amorphous In-Zn mixed oxide with a molar In-to-Zn ratio of 1:1, O atom (of those within 4 Å) whose 1s level changes most at interstitial H (charge -1); r²SCAN (remark: such values missed their lab check; a learned potential made the glass; some sites may ionize in a larger cell; some sites aren't minima in HSE06; some sites include a lasting rearrangement of the glass; most sites probably have a lower form); size of the quadrupole coupling C_Q of ¹⁷O (mean over the 6 sites where it's bonded to 3 In): 4.60 MHz; size of the quadrupole coupling C_Q of ¹⁷O (mean over the 7 sites where it's bonded to 1 In and 3 Zn): 2.80 MHz